Compound  Space group  System  Functional  Remark  Result
rock-salt PbSe  Fm-3m  Cu on Pb's site  DD-RSH-CAM + a hydrogenic model with r2SCAN's band mass  spin-orbit coupling matters here, and is left out; less sure for a partly filled d or f shell; this method missed its lab check  transition level ε(0/-1) measured from the VBM 0.00 eV; transition level ε(0/-1) measured down from the CBM 0.54 eV
Ta(NMe2)5 adsorbed on aminated monoclinic HfO2(001), with 3.8 bridging NH2 and 3.8 bridging OH per nm²  -  coverage 0.95 per nm², intact  ωB97M-V//r2SCAN+rVV10  not checked against measurements; the surface is metastable, as it has a lower form  E_ads (negative for stable adsorption) -1.28 eV
zincblende ZnSe  -  Al–vacancy defect pair (Al_Zn–V_Zn), charge -1, Cs symmetry, local vibrational mode: the highest of 3, mainly a stretch of Se-Al  r²SCAN  -  harmonic wavenumber ν̃ 381 1/cm; harmonic wavenumber for a supercell of 64 lattice sites with single-k-point sampling 386 1/cm
zincblende GaP  #216  Mg on the Ga site (Mg_Ga), charge -1, atom: P with 3 Ga at 2.32 to 2.33 Å and 1 Mg at 2.46 Å, 2.5 Å from the defect  PBEsol ΔSCF on r2SCAN geometries  such values missed their lab check, which had only other elements; one k-point can split like atoms by about 0.3 eV  P 2p binding energy shift with respect to the pristine bulk -0.78 eV